tetragonal NbZn [No. 123]
functional: r²SCAN+SOC
electronic DOS in a window of about ±0.2 eV centered on the Fermi energy: 0.430 states/eV per atom
average electron speed at the Fermi level: 6.370 10⁵ m/s
Drude plasma energy ħω_p averaged over directions: 5.765 eV
intraband plasma frequency ωp (E ∥ ab): 6.634 eV
Drude plasma energy ħω_p along the c axis: 3.415 eV
direction-averaged resistivity scaling figure of merit (ρ0λ): 10.40 10⁻¹⁶ Ω m²

Ca2ScS3 [P-3m1], on the lattice of Ca2YS3
functional: HSE06
electronic DOS in a window of about ±0.2 eV centered on the Fermi energy: 0.269 states/eV per atom

orthorhombic MgPt5 [No. 65]
functional: r²SCAN+SOC
electronic DOS in a window of about ±0.2 eV centered on the Fermi energy: 0.764 states/eV per atom

rhombohedral Pt4SiP [No. 166], in the Rh4SiP lattice
functional: r²SCAN
electronic DOS in a window of about ±0.2 eV centered on the Fermi energy: 0.689 states/eV per atom
Drude plasma energy ħω_p averaged over directions: 6.254 eV
intraband plasma frequency ωp (E ∥ ab): 6.291 eV
Drude plasma energy ħω_p along the c axis: 6.179 eV
direction-averaged resistivity scaling figure of merit (ρ0λ): 7.743 10⁻¹⁶ Ω m²
ρλ figure of merit for basal-plane transport: 7.667 10⁻¹⁶ Ω m²